{"compound": "GaInN2", "space_group": "R-3m", "system": "-2% (0001) biaxial strain", "method": "PET-OMat-S (machine-learned potential)", "energy difference ΔE with respect to the unstrained lattice [meV/atom]": 11.94, "avg. in-plane stress (+ = tension) [GPa]": -8.798}